DFT results

HSE run on Ge₂Si₁₁ in Pnma, no. 62 finished: formation enthalpy = 0.02 eV/atom
r2SCAN+rVV10 run on Sn₆HgPbCa₂₀As₆Se₁₈ in P31m, no. 157 finished: formation enthalpy = -1.72 eV/atom
r2SCAN+D4 run on H₂Si₂O₃ in C2, no. 5 finished: formation enthalpy = -1.94 eV/atom
r²SCAN run on Mo₃N₄ in P6₃/m, no. 176 finished: formation enthalpy = -0.41 eV/atom